When Li4UO5 [I4/m] is calculated with DFT-HSE06, the calculated energy band gap is 4.03 eV.
We ran DD-r2SCANH with spin-orbit coupling on Cs2PdF4 [I4/mmm] and found that its calculated energy band gap is 7.97 eV.
We ran HSE06 (33% exact exchange in cubic BN) defect energies in mass action on boron-doped diamond (C) with [B] = 10^19.5 cm⁻³ grown at 1700 °C (remark: in holes, at the solubility limit) and found that its doping limit in cm⁻³ (log10) is 18.43.
When LaTaN2 [P4/nmm] is calculated with DFT-PBE, the atomic volume is 15.8 Å³ per atom.